Calculated properties

- InAlB2N4 (Pm), -1.5% strain applied along the [001] axis: PBEsol E(ε) − E(0) 2.625 meV/atom, uniaxial stress (tension positive) -6.026 GPa